Crystal, Symmetry, Functional, Result
LaCrFe11, Imm2, r²SCAN, mean Bader atomic volume of lanthanum 19.6 Å³; mean Bader atomic volume of chromium 12.3 Å³; mean Bader atomic volume of iron 13.4 Å³
Ti₄Ta₂Al₃N₃, No. 15, r²SCAN, mean Bader atomic volume of titanium 9.9 Å³; mean Bader atomic volume of tantalum 16.9 Å³; mean Bader atomic volume of aluminum 18.1 Å³; mean Bader atomic volume of nitrogen 10.5 Å³
Ta₂PdGa₃, No. 194, r²SCAN, mean Bader atomic volume of tantalum 16.7 Å³; mean Bader atomic volume of palladium 17.4 Å³; mean Bader atomic volume of gallium 13.6 Å³
Ac₂N₂Te, No. 15, r²SCAN, mean Bader atomic volume of actinium 24.6 Å³; mean Bader atomic volume of nitrogen 14.6 Å³; mean Bader atomic volume of tellurium 42.5 Å³
Sr₂Pt₄Sn₃Si, No. 115, r²SCAN, mean Bader atomic volume of strontium 18.7 Å³; mean Bader atomic volume of platinum 26.4 Å³; mean Bader atomic volume of tin 20.4 Å³; mean Bader atomic volume of silicon 17.1 Å³
Ge₃Te₂Se, No. 164, r2SCAN+rVV10, mean Bader atomic volume of germanium 19.2 Å³; mean Bader atomic volume of tellurium 31.7 Å³; mean Bader atomic volume of selenium 26.5 Å³
Na2MnCr2Se6, C2/m, r²SCAN, mean Bader atomic volume of sodium 9.8 Å³; mean Bader atomic volume of manganese 10.4 Å³; mean Bader atomic volume of chromium 10.6 Å³; mean Bader atomic volume of selenium 32.0 Å³
Nb₄Rh, No. 166, r²SCAN, mean Bader atomic volume of niobium 16.2 Å³; mean Bader atomic volume of rhodium 20.4 Å³
Ca₂LaPt₉, No. 166, r²SCAN, mean Bader atomic volume of calcium 12.7 Å³; mean Bader atomic volume of lanthanum 20.0 Å³; mean Bader atomic volume of platinum 19.8 Å³
C₆H₁₇Cl₂N₃O₅Pt, No. 2, r2SCAN+rVV10, mean Bader atomic volume of nitrogen 11.9 Å³; mean Bader atomic volume of hydrogen 5.0 Å³; mean Bader atomic volume of platinum 13.3 Å³; mean Bader atomic volume of carbon 7.7 Å³; mean Bader atomic volume of oxygen 15.6 Å³; mean Bader atomic volume of chlorine 30.8 Å³
LaYPd₄Ga₂, No. 26, r²SCAN, mean Bader atomic volume of lanthanum 21.1 Å³; mean Bader atomic volume of yttrium 15.6 Å³; mean Bader atomic volume of palladium 21.3 Å³; mean Bader atomic volume of gallium 15.1 Å³
BaPtSbO₆, No. 149, r²SCAN, mean Bader atomic volume of barium 26.2 Å³; mean Bader atomic volume of platinum 12.1 Å³; mean Bader atomic volume of antimony 9.3 Å³; mean Bader atomic volume of oxygen 15.4 Å³
Mn₃Ni₂RhAs₃, No. 38, r²SCAN, mean Bader atomic volume of manganese 11.2 Å³; mean Bader atomic volume of nickel 11.9 Å³; mean Bader atomic volume of rhodium 16.6 Å³; mean Bader atomic volume of arsenic 17.6 Å³
Hf3Nb2B6, Cmmm, r²SCAN, mean Bader atomic volume of hafnium 12.2 Å³; mean Bader atomic volume of niobium 14.4 Å³; mean Bader atomic volume of boron 10.2 Å³
LaAg₂TeO₆, No. 14, r²SCAN, mean Bader atomic volume of silver 16.6 Å³; mean Bader atomic volume of lanthanum 18.4 Å³; mean Bader atomic volume of tellurium 8.5 Å³; mean Bader atomic volume of oxygen 12.8 Å³
CsNdO₂, No. 194, r²SCAN, mean Bader atomic volume of cesium 30.4 Å³; mean Bader atomic volume of neodymium 17.5 Å³; mean Bader atomic volume of oxygen 16.6 Å³
BaCaSi, P4/nmm, r²SCAN, mean Bader atomic volume of barium 33.5 Å³; mean Bader atomic volume of calcium 16.0 Å³; mean Bader atomic volume of silicon 51.8 Å³
Sr₂MgAu₂, No. 71, r²SCAN, mean Bader atomic volume of strontium 21.2 Å³; mean Bader atomic volume of magnesium 14.6 Å³; mean Bader atomic volume of gold 41.0 Å³
Cs₃K₂TlF₆, No. 12, r²SCAN, mean Bader atomic volume of cesium 34.0 Å³; mean Bader atomic volume of potassium 20.5 Å³; mean Bader atomic volume of thallium 29.7 Å³; mean Bader atomic volume of fluorine 17.7 Å³
Pt₄Cu₃Al₂, No. 164, r²SCAN, mean Bader atomic volume of platinum 20.0 Å³; mean Bader atomic volume of copper 10.8 Å³; mean Bader atomic volume of aluminum 4.8 Å³
K₄SrCl₆, No. 167, r2SCAN+rVV10, mean Bader atomic volume of potassium 21.8 Å³; mean Bader atomic volume of strontium 17.4 Å³; mean Bader atomic volume of chlorine 36.3 Å³
V₃MnRu₂, No. 123, r²SCAN, mean Bader atomic volume of vanadium 10.0 Å³; mean Bader atomic volume of manganese 14.0 Å³; mean Bader atomic volume of ruthenium 17.9 Å³
RbSnSbSe₃, No. 11, r2SCAN+rVV10, mean Bader atomic volume of rubidium 29.3 Å³; mean Bader atomic volume of tin 25.1 Å³; mean Bader atomic volume of antimony 21.9 Å³; mean Bader atomic volume of selenium 36.9 Å³
Ba₂Pd₄SnAs₃, No. 115, r²SCAN, mean Bader atomic volume of barium 24.6 Å³; mean Bader atomic volume of palladium 20.6 Å³; mean Bader atomic volume of tin 21.8 Å³; mean Bader atomic volume of arsenic 21.8 Å³
GaAl₂VO₆, No. 146, r2SCAN+U, mean Bader atomic volume of gallium 7.1 Å³; mean Bader atomic volume of aluminum 3.2 Å³; mean Bader atomic volume of vanadium 7.8 Å³; mean Bader atomic volume of oxygen 11.8 Å³
ScPd₆Au, No. 123, r²SCAN, mean Bader atomic volume of scandium 9.8 Å³; mean Bader atomic volume of palladium 16.3 Å³; mean Bader atomic volume of gold 17.4 Å³
CsMnIn₂Cl₅, No. 140, r2SCAN+U+rVV10, mean Bader atomic volume of cesium 34.8 Å³; mean Bader atomic volume of manganese 13.7 Å³; mean Bader atomic volume of indium 28.9 Å³; mean Bader atomic volume of chlorine 31.3 Å³
HfPt₅, No. 65, r²SCAN, mean Bader atomic volume of hafnium 11.1 Å³; mean Bader atomic volume of platinum 16.8 Å³
Y₂Au₂Al₃, No. 12, r²SCAN, mean Bader atomic volume of yttrium 16.1 Å³; mean Bader atomic volume of gold 32.1 Å³; mean Bader atomic volume of aluminum 14.7 Å³
Pd₈SnSi₂, No. 12, r²SCAN, mean Bader atomic volume of palladium 16.3 Å³; mean Bader atomic volume of tin 17.1 Å³; mean Bader atomic volume of silicon 9.9 Å³
InO(OH), P213, r²SCAN, mean Bader atomic volume of indium 11.8 Å³; mean Bader atomic volume of oxygen 12.6 Å³; mean Bader atomic volume of hydrogen 1.2 Å³
VRh2Pt, P4/mmm, r²SCAN, mean Bader atomic volume of vanadium 9.1 Å³; mean Bader atomic volume of rhodium 14.7 Å³; mean Bader atomic volume of platinum 17.0 Å³